| Crystal | Symmetry | System | Theory | Remark | Result |
|---|---|---|---|---|---|
| wurtzite GaN | P63mc | Cd on Ga's site next to Si on Ga's site, charge +1, spin 1/2, about C1 symmetry, nucleus: Ga with 4 N at 1.93 to 1.95 Å, 1.95 Å from the atom with the most spin, the higher in isotropic coupling's size of 2 such | PBEsol on HSE06 geometries | - | quadrupole coupling eQVzz/h of ⁶⁹Ga 9.26 MHz; net spin on the atom (in its Voronoi cell) -0.001 electrons |
| ordered In₀.₅Ga₀.₅As | - | PKA on the As sublattice, CuAu-type ordered zinc blende, 2 Ga + 2 In nearest neighbours, 144-atom supercell, 0 K, PKA ≈3° from [11̄1̄] and 66° from the nearest bond, impact parameter 2.3 Å to the As atom 3.7 Å ahead along the path, single trajectory at E_PKA = 10.9 eV | r²SCAN molecular dynamics | - | closest Ga-In approach in the cell 2.71 Å; closest In-In approach in the cell 2.80 Å |
| AlH(CH₃)₂(ad) → Al(CH₃)₂(ad) + H(ad) on Al/Ir-terminated IrAl(110) precovered with 3.9 × 10¹⁴ Al atoms/cm² | - | lateral cell area: 1.02 nm² | harmonic transition-state theory on RPBE//rev-vdW-DF2 | no saddle was found on the path | log10 of the backward rate constant in s⁻¹ (300 °C, per site at unit coverages) 8.9; log10 of the reaction probability per collision from the gas (300 °C) 0.0 |
| monoclinic HfO2 | P21/c | La on Hf's site next to Nb on Hf's site, charge +2, spin 1, about C1 symmetry, nucleus: O with 3 Hf at 2.13 to 2.29 Å and 1 O at 2.36 Å, with the most spin | HSE06 | - | principal ¹⁷O hyperfine value (smallest in size) 37.7 MHz; principal ¹⁷O hyperfine value (middle in size) 38.0 MHz; principal ¹⁷O hyperfine value (largest in size) -143 MHz; core-polarization part of the isotropic ¹⁷O hyperfine coupling 51.3 MHz |
| alpha-Al₂O₃ | No. 167 | copper-calcium pair (Cuᵢ–Ca(Al)), charge +1, spin 1/2, about C1 symmetry, nucleus: Cu with 6 O at 1.86 to 2.03 Å and 2 Al at 2.23 to 2.27 Å, part of the defect and with the most spin | HSE06 | - | net spin on the atom (in its Voronoi cell) 0.699 electrons; net s spin on the atom (in its PAW sphere) 0.007 electrons; net p spin on the atom (in its PAW sphere) -0.004 electrons; net d spin on the atom (in its PAW sphere) 0.702 electrons |
| one Mo adatom at the triangular-microfaceted B step of the Pd(111) surface | - | - | transition-state theory on PBEsol | the same calculation in r2SCAN+rVV10 missed its lab check on barriers; the adatom is metastable, as it's lower once it enters or rearranges the surface; a lower route may have been missed; the program warned about an electronic state; functionals disagree on its spin; the prefactor is assumed, and may be tenfold off; only a scale, as the barrier is under 3 kT | rate per path of descending the step by exchange (400 °C) 3.8e+11 s⁻¹ |
| amorphous In-Zn oxide (In:Zn = 1:3) | - | O atom (bonded to 1 In and 3 Zn; 3.88 Å from the defect) at an O vacancy (charge 0; the missing O was bonded to 3 In and 1 Zn; nearest metals In at 1.8 Å, In at 2.0 Å, Zn at 2.5 Å, In at 2.7 Å and In at 3.5 Å) | r2SCAN | not checked against measurements; a learned potential made the glass; it may ionize in a larger cell; with the core hole its sign may differ | initial-state O 1s binding-energy shift (relative to its element's mean in the defect-free film) -0.08 eV; initial-state O 1s binding-energy shift (relative to the same atom without the defect) 0.03 eV |
| the reaction Cu(acac)2(g) + chd(g) → Cu(s) + Hacac(g) + C6H6(g) + CH3C(CH2)OH(g) + CH2CO(g) | - | Hacac: acetylacetone (enol), acac: acetylacetonate, chd: 1,3-cyclohexadiene | RPBE//rev-vdW-DF2 | this method missed its lab check, putting depositions too far uphill | electronic reaction energy 0.11 eV; reaction free energy with each gas at 1 bar (200 °C) -1.60 eV; reaction free energy with each gas at 1 bar (300 °C) -1.92 eV; reaction free energy with each gas at 1 bar (400 °C) -2.23 eV |